| Compound | System | Theory | Remark | Fermi contact coupling of 33S at the atom carrying the most spin, charge state +1 [MHz] |
|---|---|---|---|---|
| O-deficient site (V_O) with added S close to the a-HfO2/a-SiO2 interface | 1.2 Å into the a-HfO2 from interface 1 | HSE06 | one site in one model; the defect moves or rebonds away from this site; this method missed its lab check | 16.2 |